DFT results

r2SCAN gives HgWO4 (C2/c) a B/G of 2.23, a P-wave velocity VP of 3.75 km s⁻¹, a S-wave velocity VS of 1.99 km s⁻¹, a mean sound velocity vm of 2.22 km s⁻¹, a Debye temperature of 276 K and a minimum lattice contribution to the thermal conductivity of 0.75 W/mK. r2SCAN+rVV10 predicts that Na3LaAc2S6 (C2/m) has an energy above the hull (EAH) of 7 meV per atom, a cohesive energy of 4.92 eV atom⁻¹, a D_calc of 4.49 g/cm³ and a ΔEf with SOC of -2.110 eV atom⁻¹. r2SCAN predicts that CoNi2IrAl4 (R-3m) has an EFG tensor eigenvalue Vzz for Co of -0.32 ×10²¹ V/m², an electric field gradient asymmetry η at the cobalt nucleus of 0.00, an abs(CQ) for Co of 3.21 MHz, a highest nuclear quadrupole resonance frequency of cobalt of 0.687 MHz, an EFG tensor eigenvalue Vzz for Ni of -0.31 ×10²¹ V/m² and an electric field gradient asymmetry η at the nickel nucleus of 0.00. r2SCAN predicts that Ra(HF2)2 (Fddd) has an electron effective mass me* along the a direction of 0.52 m0, a c-axis electron effective mass of 0.52 m0 and a me*[010] of 0.53 m0.